{"formula": "SiO₂(101) surface in the α-cristobalite phase with a silanol number of 4.9 OH/nm² (single silanols)", "case": "etch step (*O)SiF3 + CF4(g) → *OCF3 + SiF4(g) (CF4 breaking the last Si-O back bond; once the site has reacted with 2 HF), A_cell = 1.63 nm²", "xc": "transition-state theory on HSE06-D3(BJ)//r²SCAN+rVV10 with a ωB97M-V cluster correction", "remark": "r2SCAN+rVV10 missed its lab check on barriers", "log₁₀[r(1 Torr, 25 °C)/s⁻¹] for reaction from the gas phase (r per free site)": -50.4, "log₁₀[r(1 Torr, 250 °C)/s⁻¹] for reaction from the gas phase (r per free site)": -28.7, "log₁₀[r(1 Torr, 600 °C)/s⁻¹] for reaction from the gas phase (r per free site)": -17.0, "log10(k/s⁻¹) for barrier crossing from the adsorbed state at 25 °C": -42.5, "log10(k/s⁻¹) for barrier crossing from the adsorbed state at 250 °C": -20.0}
{"formula": "F/Si(110) at a coverage of one F on every top-layer Si atom", "case": "etch step (*Si)(*SiF)SiF2 + HF(g) → (*Si)SiF3 + *SiHF (HF breaking the Si-Si chain bond; once the site has reacted with 1 F2), A_cell = 1.25 nm²", "xc": "transition-state theory on HSE06-D3(BJ)//r²SCAN+rVV10", "remark": "r2SCAN+rVV10 missed its lab check on barriers", "log₁₀[r(1 Torr, 25 °C)/s⁻¹] for reaction from the gas phase (r per free site)": -21.1, "log₁₀[r(1 Torr, 250 °C)/s⁻¹] for reaction from the gas phase (r per free site)": -11.0, "log₁₀[r(1 Torr, 600 °C)/s⁻¹] for reaction from the gas phase (r per free site)": -5.5, "log10(k/s⁻¹) for barrier crossing from the adsorbed state at 25 °C": -14.6, "log10(k/s⁻¹) for barrier crossing from the adsorbed state at 250 °C": -3.3}